According to r2SCAN+rVV10, Ba3SnO(111) on top of WN(0001) has a work of separation of 3.58 J/m², a shortest distance across of 2.24 Å and a contact potential of -4.55 eV.
At the r2SCAN+rVV10 level, NiSi2(110) on top of Dy2O3(110) (remark: this method failed a lab check: work of separation) shows a work of separation of 1.44 J/m².
According to r2SCAN+rVV10, HgCdTe2(001) [zincblende (100)] on top of MgF2(100) has a work of separation of 0.313 J/m², a shortest distance across of 3.00 Å and an interface dipole of -0.473 eV.
At the r2SCAN+rVV10 level, Ag2SiO3(001) on top of Rb2ZnCl4(001) shows a work of separation of 0.698 J/m², a shortest distance across of 2.02 Å and an interface dipole of 0.0855 eV.